Calculated properties

| crystal | symmetry | case | method | remark | result |
|---|---|---|---|---|---|
| 3C-silicon carbide | No. 216 | interstitial N atom (N_i), 3C polytype, charge +2, C2v symmetry, local vibrational mode: the only one, mainly a stretch of C-N | r2SCAN | - | squared amplitude of the normalized mass-weighted eigenvector on a C atom 1.27 Å from the defect N 0.53; mode kinetic energy fraction on the defect N 0.46; displacement angle θ relative to ⟨100⟩ (defect N) 1 deg |
| diamond cubic silicon | No. 227 | Bi-N pair (Bi_Si–N_i), charge +1, Cs symmetry, local vibrational mode: the 2nd highest of 3 | r2SCAN | - | mode kinetic energy fraction on the defect N 0.71; squared amplitude of the normalized mass-weighted eigenvector on a Si atom 1.73 Å from the defect N 0.17; squared amplitude of the normalized mass-weighted eigenvector on a Si atom 1.74 Å from the defect N 0.11; displacement angle θ relative to ⟨100⟩ (defect N) 26 deg |
| monoclinic hafnium oxide | No. 14 | interstitial C atom (C_i), charge +1, C1 symmetry, local vibrational mode: the 2nd highest of 2, an asymmetric O-C-O stretch | r2SCAN | - | mode kinetic energy fraction on the defect C 0.57; squared amplitude of the normalised mass-weighted eigenvector on one O atom at a distance of 1.43 Å from the defect C 0.17; squared amplitude of the normalised mass-weighted eigenvector on one O atom at a distance of 1.42 Å from the defect C 0.12 |
| c-indium oxide | - | C-C pair (C_O–C_O), charge +4, C1 symmetry, local vibrational mode: the 2nd highest of 6 found about its light atoms | r2SCAN | further local modes may be missing | mode KE fraction carried by the defect C closest to O 0.71; fraction of the mode's kinetic energy on an O atom 1.34 Å from the defect's C (larger fraction of 2 such atoms) 0.14; proportion of the vibrational mode's kinetic energy carried by an O neighbour 1.34 Å away from the C of the defect (lesser share of 2 such neighbours) 0.12; displacement angle θ from ⟨110⟩ (defect C nearest O) 0 deg |
| beta-silicon nitride | - | P-H pair (P_Si–H_i), charge -2, C1 symmetry, local vibrational mode: the 2nd highest of 2, a bend or wag of H across its bond to N | r2SCAN | - | mode kinetic energy fraction on the defect H 0.62; squared amplitude of the normalised mass-weighted eigenvector on one N atom at a distance of 1.02 Å from the defect H 0.30; angle of the mode eigenvector to the crystallographic c axis at the defect's hydrogen atom 84 deg |
| alpha-gallium nitride | - | interstitial H atom (H_i), charge -1, C3v symmetry, local vibrational mode: the 2nd highest of 2 | r2SCAN | - | mode kinetic energy fraction on the defect H 0.94; angle of the mode eigenvector to the crystallographic c axis at the defect's hydrogen atom 2 deg |
| low quartz (silica) | - | C-H pair (C_O–H_i), charge -1, C1 symmetry, local vibrational mode: the 2nd highest of 2, a bend or wag of H across its bond to C, in a phonon gap | r2SCAN | - | mode kinetic energy fraction on the defect H 0.79; kinetic energy fraction of the mode localized on the larger contributor of the 2 Si neighbors at 1.73 Å from the defect C 0.07; kinetic energy fraction of the mode localized on the smaller contributor of the 2 Si neighbors at 1.73 Å from the defect C 0.07; mode kinetic energy fraction on the defect C 0.03; angle of the mode eigenvector to the crystallographic c axis at the defect's hydrogen atom 56 deg |
| rutile titanium dioxide | No. 136 | H-H pair (H_i–H_i), charge +2, C1 symmetry, local vibrational mode: the 2nd highest of 4, mainly a stretch of O-H | r2SCAN | the perfect host has unstable modes in r2SCAN | KE(H)/KE(mode) for one of the defect's two H atoms 0.94; squared amplitude of the normalised mass-weighted eigenvector on one O atom at a distance of 0.98 Å from the defect H 0.06; angle between the c axis and the displacement of one of the two H atoms in the defect 87 deg |
| corundum (alumina) | - | C-N pair (C_Al–N_O), charge 0, C1 symmetry, local vibrational mode: the highest of 3, shared by the defect's C and N | r2SCAN | - | mode kinetic energy fraction on the defect C 0.63; mode kinetic energy fraction on the defect N 0.34; angle of the mode eigenvector to the crystallographic c axis at the defect's carbon atom 89 deg |